A lanthanum-on-hafnium substitution neighboring a silicon-on-hafnium substitution (La<sub>Hf</sub>–Si<sub>Hf</sub>) in monoclinic HfO<sub>2</sub> (q = -1) was studied in r2SCAN (remark: such values missed their lab check), where its initial-state O 1s BE shift vs. pristine bulk (one atom at 1.4 Å from the defect center, lower-valued of 2 distinct environments there) equals 0.06 eV, its initial-state O 1s core-level binding energy shift relative to the pristine crystal for an atom 1.4 Å from the defect center (higher value of 2 inequivalent site types at that distance) equals 0.19 eV, its initial-state O 1s core-level binding energy shift relative to the pristine crystal for an atom 2.4 Å from the defect center equals 0.32 eV, its initial-state O 1s BE shift vs. pristine bulk (one atom at 2.7 Å from the defect center, lower-valued of 2 distinct environments there) equals -0.59 eV, its initial-state O 1s core-level binding energy shift relative to the pristine crystal for an atom 2.7 Å from the defect center (higher value of 2 inequivalent site types at that distance) equals -0.24 eV and its initial-state O 1s BE shift vs. pristine bulk (one atom at 3.0 Å from the defect center, lower-valued of 2 distinct environments there) equals -0.72 eV.